Calculated properties

With rev-vdW-DF2//r²SCAN+rVV10, we obtain for the reaction [C6H6N]* + HfCpCl3 → Cl* + [C6H6N]Hf(C5H5)Cl2 (HfCpCl3 = trichloro(cyclopentadienyl)hafnium) at a full inhibitor layer of aniline (bound by aniline + OH* → C6H6N* + H2O; 4.2 per nm²) on amorphous HfO₂ with 6.7 OH per 100 Å² of surface (lateral cell area: 1.19 nm²) (remark: not checked against measurements; one patch of a glass that a learned potential made) an apparent activation energy relative to the separated reactants of 0.88 eV, an E_TS − E_IS, with the adsorbed state as initial state (IS) of 1.42 eV, a reaction energy before product desorption, relative to the separated reactants of -0.66 eV and a reaction energy from the separated reactants to the separated products of 0.08 eV.
With optB88-vdW//r²SCAN+rVV10, we obtain for the reaction [C5H7N2]* + Mo(CO)6 → [C5H7N2]Mo(CO)5* + CO at a full inhibitor layer of 1,3-dimethylimidazol-2-ylidene (bound by IMe → C5H7N2* + ½ H2; 3.4 per nm²) on bare (100) face of TiN (lateral cell area: 1.78 nm²) (remark: not checked against measurements; from a constrained structure, not a true saddle) an apparent activation energy relative to the separated reactants of 2.49 eV.
Calculations on the reaction AlHMe2 → AlHMe* + Me* (AlHMe2 = hydridodimethylaluminium) at a full inhibitor layer of butanethiol (bound by BuSH → C4H9S* + ½ H2; 6.1 per nm²) on bare Cu(111) (1.48 nm² cell) with r²SCAN+rVV10 (remark: not checked against measurements; from a constrained structure, not a true saddle; the inhibitors move aside, over an unknown barrier; the top may be a constrained point on the way into the layer) yield an apparent activation energy relative to the separated reactants of 1.51 eV and a change in transition-state energy on inhibition, inhibited minus uninhibited, most favourable site on each surface of 2.84 eV.
Calculations on the reaction Ru(acac)2(CO)2 → C12H13O6Ru* + H* (by C-H scission; Ru(acac)2(CO)2 = bis(acetylacetonato)dicarbonylruthenium) on clean Pt(111) surface (lateral cell area: 1.67 nm²) with r²SCAN+rVV10 (remark: this method missed its lab check on barriers) yield an apparent activation energy relative to the separated reactants of -2.28 eV.
With rev-vdW-DF2//r²SCAN+rVV10, we obtain for the reaction Co(CO)3(NO) → Co(CO)2(NO)* + CO at a full inhibitor layer of (dimethylamino)trimethylsilane (bound by SiMe3(NMe2) + H* → SiC3H9* + C2H7N; 2.8 per nm²), less one molecule per cell, on amorphous SiO₂ with 4.1 OH per 100 Å² of surface (lateral cell area: 1.45 nm²) (remark: not checked against measurements; from a constrained structure, not a true saddle; one patch of a glass that a learned potential made; the slab has a lower form) an apparent activation energy relative to the separated reactants of 1.11 eV, an E_TS − E_IS, with the adsorbed state as initial state (IS) of 1.56 eV and a change in transition-state energy on inhibition, inhibited minus uninhibited, most favourable site on each surface of 0.19 eV.
With r²SCAN+rVV10, we obtain for the reaction N-H* + HfCp(NMe2)3 → N-Hf(C5H5)(NMe2)2* + HNMe2 (HfCp(NMe2)3 = (cyclopentadienyl)tris(dimethylamido)hafnium) at a full inhibitor layer of octylphosphonic acid (bound by OctPO3H2 + NH2* → PC8H18O3* + NH3; 4.3 per nm²), less one molecule per cell, on amorphous Si₃N₄ with surface densities of 4.3 NH₂ and 4.3 NH per nm² (lateral cell area: 1.16 nm²) (remark: not checked against measurements; from a constrained structure, not a true saddle; its edge-sharing tetrahedra may be unusually reactive; one patch of a glass that a learned potential made; the reference layer relaxed to a lower form; the slab has a lower form) an apparent activation energy relative to the separated reactants of 5.68 eV, an E_TS − E_IS, with the adsorbed state as initial state (IS) of 6.42 eV and a change in transition-state energy on inhibition, inhibited minus uninhibited, most favourable site on each surface of 6.17 eV.
With HSE06-D3(BJ)//r²SCAN+rVV10, we obtain for the reaction O-H* + MoCl5 → O-MoCl4* + HCl at a full inhibitor layer of butanethiol (bound by BuSH + OH* → C4H9S* + H2O; 3.1 per nm²), less one molecule per cell, on amorphous Ta₂O₅ with 4.7 OH per 100 Å² of surface (lateral cell area: 1.27 nm²) (remark: not checked against measurements; from a constrained structure, not a true saddle; one patch of a glass that a learned potential made; the products lie above the transition state; the slab has a lower form) an apparent activation energy relative to the separated reactants of -1.54 eV and a change in transition-state energy on inhibition, inhibited minus uninhibited, most favourable site on each surface of 0.92 eV.
Calculations on the reaction O-H* + MoO2Cl2 → O-MoO2Cl* + HCl at a full inhibitor layer of aniline (bound by aniline + OH* → C6H6N* + H2O; 3.6 per nm²), less one molecule per cell, on wurtzite CoO(0001) with 5.7 bridging OH per nm² (a model of cobalt's native oxide) (1.40 nm² cell) with r²SCAN+rVV10 (remark: not checked against measurements; the reference layer relaxed to a lower form) yield an apparent activation energy relative to the separated reactants of -0.92 eV, an E_TS − E_IS, with the adsorbed state as initial state (IS) of 1.32 eV, a change in transition-state energy on inhibition, inhibited minus uninhibited, most favourable site on each surface of 0.72 eV, a reaction energy before product desorption, relative to the separated reactants of -1.14 eV and a reaction energy from the separated reactants to the separated products of -0.66 eV.
With r²SCAN+rVV10, we obtain for the reaction RuH(dmpd)* + H2 → RuH2* + Hdmpd on Si(100)-(2×1), with one H on each dimer atom, carrying the product of Si-H* + Ru(dmpd)2 → Si-Ru(dmpd)* + Hdmpd (with further changes of bonds) (lateral cell area: 1.18 nm²) (remark: not checked against measurements; a higher saddle may lie on the way; other bonds change too; the precursor's own reaction is doubtful) an apparent activation energy relative to the separated reactants of 0.94 eV.
With r²SCAN+rVV10, we obtain for the reaction Zr(NMe2)4 → C8H23N4Zr* + H* (by C-H scission; Zr(NMe2)4 = tetrakis(dimethylamido)zirconium) at a full inhibitor layer of butanethiol (bound by BuSH → C4H9S* + ½ H2; 6.1 per nm²) on clean W(110) surface (lateral cell area: 1.48 nm²) (remark: not checked against measurements; from a constrained structure, not a true saddle) an apparent activation energy relative to the separated reactants of 6.46 eV, an E_TS − E_IS, with the adsorbed state as initial state (IS) of 6.93 eV and a change in transition-state energy on inhibition, inhibited minus uninhibited, most favourable site on each surface of 10.24 eV.
Calculations on the reaction Ru(tmm)(CO)3 → Ru(tmm)(CO)2* + CO (Ru(tmm)(CO)3 = tricarbonyl(trimethylenemethane)ruthenium) at a full inhibitor layer of aniline (bound by aniline → C6H6N* + H*; 2.7 per nm²), less one molecule per cell, on clean a-Al₂O₃ surface (lateral cell area: 1.11 nm²) with r²SCAN+rVV10 (remark: not checked against measurements; an unconfirmed saddle; one patch of a glass that a learned potential made) yield an apparent activation energy relative to the separated reactants of 1.09 eV, an E_TS − E_IS, with the adsorbed state as initial state (IS) of 2.07 eV and a change in transition-state energy on inhibition, inhibited minus uninhibited, most favourable site on each surface of 1.07 eV.
With optB88-vdW//r²SCAN+rVV10, we obtain for the reaction O-H* + MoCl5 → O-MoCl4* + HCl at a full inhibitor layer of acetic acid (bound by AcOH + OH* → C2H3O2* + H2O; 4.1 per nm²), less one molecule per cell, on amorphous MoO₃ with 4.1 OH/nm² (model of the native oxide on Mo) (lateral cell area: 1.46 nm²) (remark: not checked against measurements; a structure isn't fully relaxed; from a constrained structure, not a true saddle; one patch of a glass that a learned potential made; the products lie above the transition state; the reference layer relaxed to a lower form) an apparent activation energy relative to the separated reactants of -0.65 eV and a change in transition-state energy on inhibition, inhibited minus uninhibited, most favourable site on each surface of -0.21 eV.